1. Fe6CoGe [#166], Cr_Fe (next to 3 Co, 10 Fe and 1 Ge), 1 out of 24: optB86b-vdW (remark: doubtful: it includes the strain energy of another functional's geometry) ΔE_sub 0.7 eV